{"compound": "Ca3Te2S", "space_group": "#164", "method": "r2SCAN+rVV10 and r2SCAN", "strongest infrared line [cm-1]": 189, "strongest infrared line's intensity [km/mol]": 1078, "total infrared intensity [km/mol]": 2056, "highest polar longitudinal frequency [cm-1]": 287}
{"compound": "Sr7CaPd2O12", "space_group": "#155", "method": "r2SCAN", "strongest infrared line [cm-1]": 464, "strongest infrared line's intensity [km/mol]": 3227, "total infrared intensity [km/mol]": 12882, "highest polar longitudinal frequency [cm-1]": 585}
{"compound": "RbAu(SO4)2", "space_group": "P-1", "method": "r2SCAN", "strongest infrared line [cm-1]": 856, "strongest infrared line's intensity [km/mol]": 2448, "total infrared intensity [km/mol]": 6295, "highest polar longitudinal frequency [cm-1]": 1326}
{"compound": "SrNb2O6", "space_group": "P21/c", "method": "r2SCAN", "strongest infrared line [cm-1]": 572, "strongest infrared line's intensity [km/mol]": 2599, "total infrared intensity [km/mol]": 14536, "highest polar longitudinal frequency [cm-1]": 876}
{"compound": "Cu2MgRh4S8", "space_group": "R-3m", "method": "r2SCAN", "strongest infrared line [cm-1]": 160, "strongest infrared line's intensity [km/mol]": 419, "total infrared intensity [km/mol]": 2560, "highest polar longitudinal frequency [cm-1]": 391}
{"compound": "olivine LiInGeO4", "method": "r2SCAN", "strongest infrared line [cm-1]": 648, "strongest infrared line's intensity [km/mol]": 592, "total infrared intensity [km/mol]": 4080, "highest polar longitudinal frequency [cm-1]": 854}
{"compound": "Cs2NaTlF6", "space_group": "Fm-3m", "method": "r2SCAN", "strongest infrared line [cm-1]": 157, "strongest infrared line's intensity [km/mol]": 796, "total infrared intensity [km/mol]": 1656, "highest polar longitudinal frequency [cm-1]": 432}
{"compound": "YCrO4 (yttrium chromate(V))", "space_group": "#98", "method": "r2SCAN+U and HSE06", "strongest infrared line [cm-1]": 763, "strongest infrared line's intensity [km/mol]": 2187, "total infrared intensity [km/mol]": 5989, "highest polar longitudinal frequency [cm-1]": 946}
{"compound": "Ba3SnTeS4", "space_group": "#63", "method": "r2SCAN+rVV10 and r2SCAN", "strongest infrared line [cm-1]": 388, "strongest infrared line's intensity [km/mol]": 470, "total infrared intensity [km/mol]": 2619, "highest polar longitudinal frequency [cm-1]": 412}
{"compound": "Ba3SrZn2W2O12", "space_group": "#160", "method": "r2SCAN", "strongest infrared line [cm-1]": 295, "strongest infrared line's intensity [km/mol]": 4534, "total infrared intensity [km/mol]": 20866, "highest polar longitudinal frequency [cm-1]": 828}
{"compound": "NiCrO4 (nickel(II) chromate)", "space_group": "#63", "method": "r2SCAN+U and HSE06", "strongest infrared line [cm-1]": 799, "strongest infrared line's intensity [km/mol]": 1538, "total infrared intensity [km/mol]": 3892, "highest polar longitudinal frequency [cm-1]": 1024}
{"compound": "NiScTeO6", "space_group": "P42nm", "method": "r2SCAN+U and HSE06", "strongest infrared line [cm-1]": 467, "strongest infrared line's intensity [km/mol]": 2697, "total infrared intensity [km/mol]": 7780, "highest polar longitudinal frequency [cm-1]": 762}
{"compound": "Li2SnSe3", "space_group": "#9", "method": "r2SCAN+rVV10 and r2SCAN", "strongest infrared line [cm-1]": 357, "strongest infrared line's intensity [km/mol]": 167, "total infrared intensity [km/mol]": 1474, "highest polar longitudinal frequency [cm-1]": 398}
{"compound": "In2SiS3", "space_group": "P-1", "method": "r2SCAN+rVV10 and r2SCAN", "strongest infrared line [cm-1]": 493, "strongest infrared line's intensity [km/mol]": 670, "total infrared intensity [km/mol]": 2638, "highest polar longitudinal frequency [cm-1]": 572}
{"compound": "BiAsTeSe2", "space_group": "#160", "method": "r2SCAN+rVV10 and r2SCAN", "strongest infrared line [cm-1]": 70, "strongest infrared line's intensity [km/mol]": 3210, "total infrared intensity [km/mol]": 3789, "highest polar longitudinal frequency [cm-1]": 212}
{"compound": "SrCuAs2O7", "space_group": "#14", "method": "r2SCAN and HSE06", "strongest infrared line [cm-1]": 814, "strongest infrared line's intensity [km/mol]": 582, "total infrared intensity [km/mol]": 5728, "highest polar longitudinal frequency [cm-1]": 932}
{"compound": "K2HgO2", "space_group": "#139", "method": "r2SCAN", "strongest infrared line [cm-1]": 617, "strongest infrared line's intensity [km/mol]": 734, "total infrared intensity [km/mol]": 1305, "highest polar longitudinal frequency [cm-1]": 696}
{"compound": "hexagonal gadolinium trihydroxide", "method": "r2SCAN and HSE06", "strongest infrared line [cm-1]": 143, "strongest infrared line's intensity [km/mol]": 1316, "total infrared intensity [km/mol]": 2994, "highest polar longitudinal frequency [cm-1]": 3802}
{"compound": "YSbO4", "space_group": "C2/c", "method": "r2SCAN", "strongest infrared line [cm-1]": 531, "strongest infrared line's intensity [km/mol]": 763, "total infrared intensity [km/mol]": 4567, "highest polar longitudinal frequency [cm-1]": 765}
{"compound": "Zn5TeSe4", "space_group": "#160", "method": "r2SCAN", "strongest infrared line [cm-1]": 194, "strongest infrared line's intensity [km/mol]": 682, "total infrared intensity [km/mol]": 1693, "highest polar longitudinal frequency [cm-1]": 243}
{"compound": "monoclinic As2Se3", "space_group": "P21/c", "method": "r2SCAN+rVV10 and r2SCAN", "strongest infrared line [cm-1]": 196, "strongest infrared line's intensity [km/mol]": 215, "total infrared intensity [km/mol]": 586, "highest polar longitudinal frequency [cm-1]": 281}
{"compound": "Ba2Nb2O7", "space_group": "#12", "method": "r2SCAN", "strongest infrared line [cm-1]": 726, "strongest infrared line's intensity [km/mol]": 2716, "total infrared intensity [km/mol]": 9285, "highest polar longitudinal frequency [cm-1]": 904}
{"compound": "MgTe (magnesium telluride)", "space_group": "#160", "expt.": "MgTe (phase not stated): zone-centre LO phonon = 292 cm⁻¹ (300 K, Raman spectroscopy)", "method": "r2SCAN+rVV10 and r2SCAN", "strongest infrared line [cm-1]": 243, "strongest infrared line's intensity [km/mol]": 326, "total infrared intensity [km/mol]": 523, "highest polar longitudinal frequency [cm-1]": 292}
{"compound": "Ba2CrO4", "space_group": "#62", "method": "r2SCAN+U and HSE06", "strongest infrared line [cm-1]": 684, "strongest infrared line's intensity [km/mol]": 1175, "total infrared intensity [km/mol]": 5337, "highest polar longitudinal frequency [cm-1]": 819}